First-principles data

## Nb4B2SnAs (P-6m2), (11-20) surface, 8.3 Å film
HSE06 hybrid DFT results
remark: doubtful: it includes the strain energy of another functional's geometry
E_surf: 2.67 J m-2

## NaO(110) slab (#64), film thickness 8.6 Å
N12-SX results
remark: doubtful: it includes the strain energy of another functional's geometry
E_surf: 0.59 J m-2

## Sc4TiIn5 (P4/mmm), (110) surface, 8.8 Å film
PET-OMat-S (machine-learned potential) results
E_surf: 0.94 J m-2

## In5N2PAs2 (R3m), (11-20) surface, 7.9 Å film
HSE06 hybrid DFT results
remark: doubtful: it includes the strain energy of another functional's geometry
E_surf: 0.34 J m-2

## Ca3Ag2F8 (P2/m), (100) surface, 13.3 Å film
HSE03+SOC results
remark: doubtful: it includes the strain energy of another functional's geometry
E_surf: 0.25 J m-2

## Zn2GaNO2(100) slab (#36), film thickness 9.6 Å
SevenNet-0 (machine-learned potential) results
E_surf: 0.67 J m-2

## PtAg5(110) slab (#123), film thickness 4.0 Å
DFT (PBEsol) results
E_surf: 1.34 J m-2

## NiAg2Zn5(100) slab (#139), film thickness 6.0 Å
GAM results
remark: doubtful: it includes the strain energy of another functional's geometry
E_surf: 1.06 J m-2

## Ca2GaSi(010) slab (#38), film thickness 6.6 Å
DFT (PBEsol) results
E_surf: 1.04 J m-2

## PtPd2Te3Se3(11-20) slab (#156), film thickness 7.8 Å
PET-OMat-S (machine-learned potential) results
E_surf: 0.65 J m-2

## Cs2AgF4(001) slab (#139), film thickness 14.4 Å
DFT-LDA results
E_surf: 0.20 J m-2

## La3Pd (Cmcm), (110) surface, 7.3 Å film
r²SCAN+SOC results
E_surf: 0.95 J m-2

## Pd2Sn4Sb(10-11) slab (#166), film thickness 7.7 Å
r2SCAN meta-GGA results
E_surf: 0.49 J m-2

## Sc3Ir2Cu(110) slab (#123), film thickness 6.7 Å
PET-OMAD-S (machine-learned potential) results
E_surf: 1.63 J m-2

## Ta2InSe2S2(100) slab (#44), film thickness 8.5 Å
PET-OMAD-S (machine-learned potential) results
E_surf: 1.05 J m-2

## L12 MnPt3(311) slab, film thickness 4.7 Å
HSE06 hybrid DFT results
remark: doubtful: it includes the strain energy of another functional's geometry
E_surf: 2.14 J m-2